DFT results

[DFT (r2SCAN)] TiNbN2 (Pmmn), neutral N vacancy: change in total cell magnetization due to one vacancy = 0.00 μ_B
[DFT (r2SCAN)] Ag2O3 (Fdd2, No. 43), neutral missing Ag atom: change in total cell magnetization due to one vacancy = 1 μ_B
[DFT (r2SCAN)] Al4PtLa (Cmcm, No. 63), neutral missing Al atom: change in total cell magnetization due to one vacancy = 0.00 μ_B
[DFT (r2SCAN)] Ca2Al2Te2S3 (P-3m1), neutral S vacancy: change in total cell magnetization due to one vacancy = 0.00 μ_B
[r2SCAN+rVV10] Ba3In4Bi4 (C2/m), neutral In vacancy: change in total cell magnetization due to one vacancy = 0.00 μ_B
[DFT (r2SCAN)] L1₁-ordered CuPt, neutral missing Cu atom: change in total cell magnetization due to one vacancy = 0.00 μ_B
[r2SCAN+rVV10] SnY4N3 (P63/mmc, No. 194), neutral missing N atom: change in total cell magnetization due to one vacancy = 0.00 μ_B
[r2SCAN+rVV10] BiAg3Te4 (C2/m, No. 12), neutral missing Te atom: change in total cell magnetization due to one vacancy = 0.00 μ_B